DFT results

According to DFT-r2SCAN, monoclinic LaAu2Al3 (space group C2/m, No. 12) has an average volume per atom of 20.0 A^3/atom.
At the r²SCAN+rVV10 level, monoclinic RbHgZnCl5 (space group C2/c, No. 15) shows a ΔE_f of -1.44 eV per atom.
At the DFT-r2SCAN level, hexagonal Ti2RhAuAl2 (space group P-6m2, No. 187) shows a compression modulus of 150 GPa.
According to r²SCAN shifted to the HSE06 gap, Zn3(AsO4)2 (space group C2/c) has a n(589 nm) at 27° from c of 1.74, a refractive index n along [010] at λ = 589 nm of 1.76 and a refractive index at 589 nm for light polarized at 45° to a of 1.76.